| crystal | space group | functional | result |
|---|---|---|---|
| monoclinic Ga4ScAlN6 (gallium scandium aluminum nitride) | Cm, No. 8 | PBE | mean separation ⟨d⟩ between aluminum and its 4 closest neighbors 1.923 Å; mean separation ⟨d⟩ between scandium and its 4 closest neighbors 2.068 Å |
| monoclinic ordered Ga0.5ScAl0.5BN3 | Cm, No. 8 | PBE | mean separation ⟨d⟩ between aluminum and its 4 closest neighbors 1.919 Å; mean separation ⟨d⟩ between scandium and its 4 closest neighbors 2.094 Å |
| monoclinic InAlO3 (indium aluminum oxide) | Cm, No. 8 | PBEsol | mean separation ⟨d⟩ between aluminum and its 4 closest neighbors 1.875 Å |
| monoclinic Sc2AlB5N8 | Cm, No. 8 | r2SCAN | mean separation ⟨d⟩ between aluminum and its 4 closest neighbors 1.943 Å; mean separation ⟨d⟩ between scandium and its 4 closest neighbors 2.139 Å |
| Al3InGa2As6 | P1 | PBE | mean separation ⟨d⟩ between aluminum and its 4 closest neighbors 2.484 Å |
| monoclinic AlGa5P3As3 | Cm, No. 8 | PBEsol | mean separation ⟨d⟩ between aluminum and its 4 closest neighbors 2.409 Å; mean separation ⟨d⟩ between gallium and its 4 closest neighbors 2.404 Å |